DFT results

[HSE06 hybrid DFT] CsMgBr3 (cesium magnesium tribromide) (P63/mmc), (10-10) surface, 6.5-Å-thick slab: average nearest-neighbor distance = 2.864 Å, z_max − z_min of the slab's atomic positions = 4.147 Å, shortest interatomic distance = 2.644 Å
[DFT (PBEsol)] Ta5Nb2Ni6 intermetallic (R-3m): E_f = -0.29 eV per atom
[DFT (PBEsol)] scandium zinc rhodium oxide ScZnRhO4 (Imma), neutral V_Zn, 28-site supercell (remark: doubtful: the moment doesn't fit the electron count, so bands are partly filled on this k-mesh): M_tot per cell = 1.174 Bohr magnetons, max. atomic spin moment m_s = 0.208 Bohr magnetons
[TM] K2TeI2Br2 (Fmmm): directionally averaged hole effective mass (harmonic mean) = 1.677 m_0, K2TeI4–K2TeBr4 mixing energy (I4/mmm endmembers as reference) = -8.645 meV atom⁻¹
[MACE-MPA-0 (machine-learned potential)] strontium nickel germanide Sr2NiGe (R3m): single-crystal elastic constant C44 = 6.35 GPa, isotropic Poisson ratio (VRH) = 0.309
[DFT (PBEsol)] ZnIn2S4, Cd substituting for In (4-fold site) in a sheet, 1 in 8 (remark: doubtful: the moment doesn't fit the electron count, so bands are partly filled on this k-mesh): M_tot per cell = 0.556 Bohr magnetons, max. atomic spin moment m_s = 0.085 Bohr magnetons
[DFT (PBEsol)] PdSr2TeO6 (C2/m): VRH shear modulus G = 42.21 GPa, aggregate Young's modulus Y (VRH) = 113.1 GPa, isotropic Poisson ratio (VRH) = 0.340
[r2SCAN-L] Pt2Se3Te (Pm), atomically thin sheet, number of layers: 3 (remark: doubtful): electron work function = 4.30 eV
[DFT (PBEsol)] strontium zinc aluminum silicide Sr2Zn3Al4Si (P-4m2): mean density of states in a window of roughly ±0.4 eV centred on E_F = 0.319 states/eV per atom
[WC] TiIrZnGa intermetallic (F-43m), Sn_Ga, 1/8 substitution (remark: doubtful: it includes the strain energy of another functional's geometry): substitutional energy = 1.03 eV
[HSE06 hybrid DFT] TaMo3ReS10, sheet: calculated largest gap near E_F = 1.202 eV, calculated HOMO-LUMO gap = 1.202 eV
[HISS+SOC] radium tin fluoride RaSnF6 (R-3), (11-20) surface, 11.3-Å-thick slab: conduction band minimum below the vacuum level = 3.07 eV
[HSE06 hybrid DFT] calcium manganese fluoride CaMnF6 (Fm-3m), (001) surface, 12.1-Å-thick slab: conduction band minimum below the vacuum level = 5.61 eV
[r2SCAN meta-GGA] vanadium manganese germanide V5Mn6Ge (Cmmm), (010) surface, 12.0-Å-thick slab (remark: doubtful): electron work function = 4.66 eV
[r2SCAN meta-GGA] CaWO4 (calcium tungsten oxide) (C2/c), Zr_Ca, 1/4 substitution (remark: doubtful: the moment doesn't fit the electron count, so bands are partly filled on this k-mesh): calculated largest gap near E_F = 3.106 eV, calculated HOMO-LUMO gap = 0.000 eV
[HSE06 hybrid DFT] scandium indium nitride Sc5In3N8 (P2/m): calculated largest gap near E_F = 1.987 eV, calculated HOMO-LUMO gap = 1.987 eV